| Compound | Symmetry | Functional | Result |
|---|---|---|---|
| Ba4InGa3 | Pmm2 | r²SCAN | average Bader volume of Ba 34.4 Å3; average Bader volume of In 43.4 Å3; average Bader volume of Ga 38.3 Å3 |
| AlAuS2 | C2/c | r2SCAN+rVV10 | average Bader volume of Au 29.5 Å3; average Bader volume of Al 5.3 Å3; average Bader volume of S 32.2 Å3 |
| Sn2AgSe4 | I-4 | r2SCAN+rVV10 | average Bader volume of Ag 23.3 Å3; average Bader volume of Sn 23.6 Å3; average Bader volume of Se 31.3 Å3 |
| RbAgCeF6 | P312 | r²SCAN | average Bader volume of Rb 27.8 Å3; average Bader volume of Ag 21.1 Å3; average Bader volume of Ce 15.9 Å3; average Bader volume of F 18.2 Å3 |
| BaLaInO4 | Pca21 | r²SCAN | average Bader volume of Ba 23.6 Å3; average Bader volume of La 20.1 Å3; average Bader volume of In 11.4 Å3; average Bader volume of O 14.9 Å3 |
| BaCo2Ge2 | Fddd | r²SCAN | average Bader volume of Ba 25.4 Å3; average Bader volume of Co 15.4 Å3; average Bader volume of Ge 21.2 Å3 |
| V2RhSrO8 | P-3m1 | r²SCAN | average Bader volume of Sr 17.5 Å3; average Bader volume of Rh 10.6 Å3; average Bader volume of V 7.7 Å3; average Bader volume of O 16.0 Å3 |
| FeTlRbCl5 | C2/c | r2SCAN+U+rVV10 | average Bader volume of Rb 28.7 Å3; average Bader volume of Tl 34.7 Å3; average Bader volume of Fe 11.1 Å3; average Bader volume of Cl 33.8 Å3 |
| AlCo4Hf | F-43m | r²SCAN | average Bader volume of Hf 13.1 Å3; average Bader volume of Co 13.4 Å3; average Bader volume of Al 10.0 Å3 |
| Ru6ZrHf5 | Cmmm | r²SCAN | average Bader volume of Hf 12.9 Å3; average Bader volume of Zr 12.7 Å3; average Bader volume of Ru 21.0 Å3 |
| SrF | P4/nmm | r2SCAN+rVV10 | average Bader volume of Sr 36.8 Å3; average Bader volume of F 16.3 Å3 |
| NbSrO3 | P4/mbm | r²SCAN | average Bader volume of Sr 16.3 Å3; average Bader volume of Nb 9.8 Å3; average Bader volume of O 13.1 Å3 |
| Ga5Pd5Ca2 | Pmmm | r²SCAN | average Bader volume of Ca 13.8 Å3; average Bader volume of Pd 20.1 Å3; average Bader volume of Ga 17.0 Å3 |
| CoCrB3 | Cmcm | r²SCAN | average Bader volume of Cr 8.0 Å3; average Bader volume of Co 9.0 Å3; average Bader volume of B 7.1 Å3 |
| C4H2N2O4 | P212121 | r2SCAN+rVV10 | average Bader volume of C 4.9 Å3; average Bader volume of H 2.7 Å3; average Bader volume of O 15.9 Å3; average Bader volume of N 12.8 Å3 |
| Fe4HfB | P6/mmm | r²SCAN | average Bader volume of Hf 13.9 Å3; average Bader volume of Fe 12.4 Å3; average Bader volume of B 9.0 Å3 |
| CdTlRbI4 | P21/m | r2SCAN+rVV10 | average Bader volume of Rb 30.0 Å3; average Bader volume of Tl 33.9 Å3; average Bader volume of Cd 22.4 Å3; average Bader volume of I 52.4 Å3 |
| Ga4Pd3Ca2Si | P-4m2 | r²SCAN | average Bader volume of Ca 13.9 Å3; average Bader volume of Pd 23.2 Å3; average Bader volume of Ga 17.1 Å3; average Bader volume of Si 20.1 Å3 |
| Sr4IrSn8 | Pmm2 | r²SCAN | average Bader volume of Sr 21.3 Å3; average Bader volume of Ir 27.8 Å3; average Bader volume of Sn 34.6 Å3 |
| NiZrSc4 | P4/mmm | r²SCAN | average Bader volume of Sc 17.0 Å3; average Bader volume of Zr 36.1 Å3; average Bader volume of Ni 26.4 Å3 |
| Pt2Ni5Co | I4/mmm | r²SCAN | average Bader volume of Co 10.7 Å3; average Bader volume of Ni 10.6 Å3; average Bader volume of Pt 15.9 Å3 |
| Al3NiZr2 | R-3m | r²SCAN | average Bader volume of Zr 16.4 Å3; average Bader volume of Ni 21.0 Å3; average Bader volume of Al 15.3 Å3 |
| Zr3Au2Al4 | C2/m | r²SCAN | average Bader volume of Zr 15.7 Å3; average Bader volume of Au 29.7 Å3; average Bader volume of Al 14.6 Å3 |
| CoMnSrAs2 | I-4m2 | r²SCAN | average Bader volume of Sr 19.6 Å3; average Bader volume of Mn 12.8 Å3; average Bader volume of Co 14.1 Å3; average Bader volume of As 27.8 Å3 |
| Ir2ScSi4 | Pnma | r²SCAN | average Bader volume of Sc 10.5 Å3; average Bader volume of Ir 23.2 Å3; average Bader volume of Si 12.0 Å3 |
| Yb2PI | R-3m | r2SCAN+rVV10 | average Bader volume of Yb 17.2 Å3; average Bader volume of P 32.6 Å3; average Bader volume of I 40.6 Å3 |
| TiHfAs | P4/nmm | r²SCAN | average Bader volume of Hf 16.2 Å3; average Bader volume of Ti 12.3 Å3; average Bader volume of As 23.1 Å3 |
| LaIr4B4 | P42/n | r²SCAN | average Bader volume of La 19.3 Å3; average Bader volume of Ir 17.5 Å3; average Bader volume of B 7.2 Å3 |
| MgAg2TeS4 | Imma | r²SCAN | average Bader volume of Ag 18.1 Å3; average Bader volume of Mg 5.8 Å3; average Bader volume of Te 20.0 Å3; average Bader volume of S 24.0 Å3 |
| Zn2Rh3Co | P4/mmm | r²SCAN | average Bader volume of Co 10.2 Å3; average Bader volume of Rh 16.0 Å3; average Bader volume of Zn 10.6 Å3 |
| Pt2RhSc5 | Pbam | r²SCAN | average Bader volume of Sc 11.6 Å3; average Bader volume of Rh 32.5 Å3; average Bader volume of Pt 32.3 Å3 |
| SnNi9Ge2 | P4/mmm | r²SCAN | average Bader volume of Ni 11.0 Å3; average Bader volume of Sn 14.4 Å3; average Bader volume of Ge 12.5 Å3 |